Computed values

SrGa<sub>2</sub>Se<sub>2</sub>Te<sub>2</sub> in Cccm, Cl substituting for Se (ClSe), 1-in-8 replacement by DFT (PBEsol) -> substitutional energy 0.0 eV
Sr<sub>2</sub>Pd<sub>4</sub>P<sub>3</sub>Sb in P-4m2, Cd substituting for Sb (CdSb), 1-in-4 replacement by WC (remark: doubtful: it includes the strain energy of another functional's geometry) -> substitutional energy 0.3 eV
BiGaO3 in Pcca, Hf substituting for Bi, 1 in 8 by DFT (PBEsol) -> substitutional energy -4.2 eV
Ti<sub>4</sub>N<sub>5</sub> in I4/m, W substituting for Ti (WTi), 1-in-16 replacement by hybrid DFT (HSE06) (remark: doubtful: it includes the strain energy of another functional's geometry) -> substitutional energy 2.8 eV